| compound | method | fluorine adsorption energy calculated with the r²SCAN functional [eV] |
|---|---|---|
| tetragonal Nb5Ge3 | DFT (r2SCAN) | -2.352 |